| compound | case | method | remark | result |
|---|---|---|---|---|
| amorphous In-Zn oxide (In:Zn = 1:3) | Zn atom (bonded to 4 O; 3.46 Å from the defect) (the lower in coupling of 2 such) at an O vacancy holding one H (charge +1; as H on metal; the missing O was bonded to 2 In and 1 Zn; nearest metals Zn at 1.8 Å, In at 2.1 Å, Zn at 2.7 Å, In at 2.7 Å and Zn at 2.9 Å) | LAK on r2SCAN geometries | such values missed their lab check; a learned potential made the glass; includes a lasting rearrangement of the glass | quadrupole coupling C_Q of ⁶⁷Zn -14.1 MHz |
| InGaZnO4 in the amorphous phase | Zn atom (bonded to 4 O; to 5 O without the defect; 2.67 Å from the defect) at an O vacancy (charge +2; the missing O was bonded to 2 In and 1 Zn; nearest metals In at 2.2 Å, Ga at 2.4 Å, Zn at 2.7 Å, Ga at 3.0 Å and In at 3.0 Å) | LAK on r2SCAN geometries | such values missed their lab check; a learned potential made the glass | quadrupole coupling C_Q of ⁶⁷Zn -23.0 MHz |
| amorphous In-Zn oxide (In:Zn = 2:1) | Zn atom (bonded to 4 O; 3.74 Å from the defect) at an O vacancy (charge +2; the missing O was bonded to 3 In; nearest metals In at 2.1 Å, In at 2.6 Å, In at 3.4 Å, In at 3.5 Å and In at 3.5 Å) | HSE06 on r2SCAN geometries | such values missed their lab check; a learned potential made the glass | quadrupole coupling C_Q of ⁶⁷Zn -19.4 MHz |
| amorphous indium gallium zinc oxide with an atomic ratio of In:Ga:Zn = 5:1:6 | Zn atom (bonded to 4 O at 1.98 to 2.08 Å), defect-free quenched configuration #4 | r2SCAN meta-GGA | such values missed their lab check; a learned potential made the glass | quadrupole coupling C_Q of ⁶⁷Zn 12.6 MHz; field-gradient asymmetry η 0.06 |
| amorphous indium gallium zinc oxide with an atomic ratio of In:Ga:Zn = 1:3:6 | Zn atom (bonded to 4 O; 3.99 Å from the defect) at interstitial H (charge -1; as a hydroxyl; nearest metals Zn at 2.5 Å, Ga at 2.5 Å, In at 2.6 Å, Zn at 2.6 Å and Zn at 2.9 Å) | LAK on r2SCAN geometries | such values missed their lab check; a learned potential made the glass; metals trap two of the electrons, and in HSE06 such forms are almost never as stable as charge +1; includes a lasting rearrangement of the glass | quadrupole coupling C_Q of ⁶⁷Zn -11.3 MHz |
| amorphous indium gallium zinc oxide with an atomic ratio of In:Ga:Zn = 2:2:1 | Zn atom (bonded to 4 O; 2.32 Å from the defect) at interstitial H (charge +1; as a hydroxyl; nearest metals Zn at 2.3 Å, In at 2.5 Å, Zn at 2.6 Å, In at 2.6 Å and In at 2.8 Å) | HSE06 on r2SCAN geometries | such values missed their lab check; a learned potential made the glass | quadrupole coupling C_Q of ⁶⁷Zn 17.1 MHz |
| amorphous InZnO_x (In/Zn = 1/1) | Zn atom (neighbours O at 1.90, 1.94 and 2.00 Å; H at 1.69 Å; nearest metal Zn at 2.88 Å; 1.69 Å from the defect) at an O vacancy holding one H (charge +1; as H on metal; the missing O was bonded to 3 In and 1 Zn; nearest metals Zn at 1.9 Å, In at 2.2 Å, In at 2.6 Å, In at 2.7 Å and Zn at 2.7 Å) | LAK on r2SCAN geometries | such values missed their lab check; a learned potential made the glass | quadrupole coupling C_Q of ⁶⁷Zn 16.5 MHz; field-gradient asymmetry η 0.19 |
| amorphous InZnO_x (In/Zn = 1/2) | Zn atom (neighbours O at 1.89, 1.92 and 1.92 Å; nearest metal Zn at 3.06 Å; 2.65 Å from the defect) at an O vacancy (charge +2; the missing O was bonded to 1 In and 3 Zn; nearest metals In at 2.3 Å, Zn at 2.4 Å, Zn at 2.5 Å, Zn at 2.7 Å and Zn at 3.3 Å) | HSE06 on r2SCAN geometries | such values missed their lab check; a learned potential made the glass | quadrupole coupling C_Q of ⁶⁷Zn 55.7 MHz; field-gradient asymmetry η 0.05 |